DFT results

DFT (PBEsol) run on HfZrTa2V4Ge4 [I4mm] finished: mean atomic volume = 15.5 A^3/atom
mBEEF run on Rh2Sb [P63/mmc] finished: electronic density of states near the Fermi level (within about 0.2 eV) = 0.789 states/eV per atom
DFT (PBEsol) run on PbSSeSn [R3m], under uniaxial strain of -0.8% in the [1-100] direction finished: strain energy E_s = 0.313 meV per atom, axial stress under uniaxial loading (tensile positive) = -0.479 GPa
DFT (PBEsol) run on CdHg3ZnTe5 [R3m] finished: frequency of the lowest Γ-point optical mode (negative values denote imaginary frequencies) = 17.37 cm-1, lattice thermal conductivity (κ_xx + κ_yy + κ_zz)/3 at 300 K = 1.569 W/(m·K), in-plane (⊥ c) lattice thermal conductivity at 300 K = 1.800 W/(m·K), average lattice thermal conductivity of the isotopically pure crystal at 300 K = 1.580 W/(m·K)
DFT (PBEsol) run on MnFe2Co3 [P4/mmm], +2.4% biaxial strain in the (110) plane (remark: without LO-TO splitting) finished: top zone-centre optical mode = 288 cm-1
HSE06 hybrid DFT run on Ga6InP4Sb3 [Cm] finished: mean atomic volume = 24.4 A^3/atom
MACE-MPA-0+D3(BJ) (machine-learned potential) run on Ga2S3TeTl2 [P3m1] (remark: without LO-TO splitting) finished: top zone-centre optical mode = 274 cm-1
DFT (PBEsol) run on AsMg2Na2P [P4mm] finished: E_form = -0.62 eV per atom